First-principles data

BaMo3Te3(0001) surface [#176], 11.4 Å film
functional: r2SCAN+D3(BJ)
N(E) within ~0.2 eV of E_F: 0.482 states/eV per atom

Cs2CaCdI6(10-10) surface [#164], 21.4 Å film
functional: TASK
ionisation energy: 5.9 eV

Ta2Si [#140], substitutional hafnium impurity at the tantalum site, 1 in 16
functional: MS-PBEl
N(E) within ~0.4 eV of E_F: 0.568 states/eV per atom

K2TlAsCl6 [#146], neutral thallium interstitial, 30-atom cell, from the pure elements
functional: LDA
remark: doubtful: it includes the strain energy of another functional's geometry
ΔE_f: 1.3 eV

DyFe4Cu3O12 [#204], substitutional rhenium impurity at the iron site, 1 in 8
functional: SCAN+rVV10
remark: doubtful
net μ_spin per cell: 34.11 μ_B

VTe2H [R3m], sheet, 3 layers
functional: HISS
calculated band gap: 1.5 eV

La6BiSe5(010) surface [#12], 6.5 Å film
functional: r²SCAN
mean nearest-neighbour distance: 2.992 angstrom
slab thickness between the outermost nuclei: 4.378 angstrom
minimum distance between any two atoms: 2.880 angstrom

La3P2(11-20) surface [#166], 8.3 Å film
functional: GGA-PBEsol
γ_surf: 1.0 J/m^2

Ba2Ag2Sn(010) surface [#15], 12.6 Å film
functional: GGA-PBEsol
γ_surf: 0.7 J/m^2

Ca2AlSi [Amm2]
functional: PET-OMat-S (machine-learned potential)
remark: without LO-TO splitting
highest-frequency Γ mode without LO–TO splitting: 342 cm⁻¹

Cs2ZnCl3F2 [#38]
functional: SevenNet-l3i5 (machine-learned potential)
volume: 29 Å^3/atom

ScGaAlN3 [#156]
functional: r²SCAN
unit cell dimension a: 3.027 angstrom
unit-cell edge length c: 7.346 angstrom

BaCu8P4(100) surface [#2], 10.1 Å film
functional: GGA-PBEsol
N(E) within ~0.2 eV of E_F: 0.364 states/eV per atom

Cs5AuBr4 [#139]
functional: GGA-PBEsol
hole effective mass (harmonic mean over directions): 0.832 m₀
VRH shear modulus G: 5.44 GPa
Young's modulus E in the Hill approximation: 14.19 GPa
single-crystal elastic constant C11: 19.04 GPa
single-crystal elastic constant C12: 13.50 GPa

Fe3Al2Si [P63/mmc], (10-10) surface, 8.3 Å film
functional: r²SCAN
γ_surf: 1.9 J/m^2

β-USi2(11-20) surface, 6.0 Å film
functional: GGA-PBEsol
work function φ: 3.9 eV
measured: USi2 (phase not stated): work function = 3 eV (thermionic emission)

LiCrBr4, neutral missing chromium atom in a sheet, 36-atom cell
functional: optPBE-vdW
electron affinity (EA): 6.7 eV

ordered Zr0.5Ti0.5Si0.5Ge0.5(010) surface [#6], 9.2 Å film
functional: GGA-PBEsol
γ_surf: 1.8 J/m^2

In2Po5, free-standing 2D crystal
functional: r2SCAN+D3(BJ)
electron affinity (EA): 3.6 eV

Ba6Mg2In [#69]
functional: LDA
N(E) within ~0.4 eV of E_F: 0.908 states/eV per atom

Hf4NbCN4 [#8], neutral missing nitrogen atom (site 4 of 4), 30-atom cell
functional: GGA-PBEsol
N(E) within ~0.4 eV of E_F: 0.322 states/eV per atom

YMnC2 [P63/mmc], (11-20) surface, 5.0 Å film
functional: HSE06
remark: doubtful: the cells may differ in a second way, such as a distortion that only some of them made, so their differences needn't come from the stated change
net spin moment: 0.7 μB per atom

PbSnSTe(010) surface [#11], 6.5 Å film
functional: HSE12
calculated band gap: 1.0 eV

ZrMoAl6 [#123], substitutional yttrium impurity at the zirconium site, 1 in 4
functional: HSE06
energy of substitution: 1.1 eV

In5AlAsP5 [#146]
functional: PET-OMAD-S (machine-learned potential)
VRH shear modulus G: 30.02 GPa
Young's modulus E in the Hill approximation: 78.05 GPa
single-crystal elastic constant C11: 107.0 GPa
single-crystal elastic constant C12: 48.71 GPa
single-crystal elastic constant C13: 37.58 GPa
single-crystal elastic constant C33: 124.3 GPa

IrRuPt8Ni2Si8 [#6]
functional: HSE06
remark: doubtful: it includes the strain energy of another functional's geometry
E_form: -0.7 eV per atom

MgPb3S3Se(010) surface [#8], 6.1 Å film
functional: GGA-PBEsol
γ_surf: 0.6 J/m^2

Mg2GaSbN4 [Pmc21]
functional: sX-LDA
calculated band gap: 1.7 eV

Ir3Rh, (111)-oriented film, about 9 Å thick
functional: PBEsol+DMFT
largest lasting magnetic moment of any d shell in the paramagnetic regime: 0.136 μ_B
maximum equal-time d-shell moment: 1.300 μ_B
mass enhancement m*/m: 1.045

TlSe-type In0.5Ga0.5Te [#140], substitutional tantalum impurity at the indium site, 1 in 8
functional: r²SCAN
remark: doubtful: the cell's symmetry or starting geometry may have kept it from a lower structure
energy of substitution: 4.2 eV

LiC2HO2(110) surface [#2], 8.9 Å film
functional: LDA
electron affinity (EA): 4.0 eV

Sn2Si5C2Ge5 [P1], neutral Ge-on-Si antisite (site 3 of 5), 28-atom cell, from the pure elements
functional: r²SCAN
ΔE_f: 0.3 eV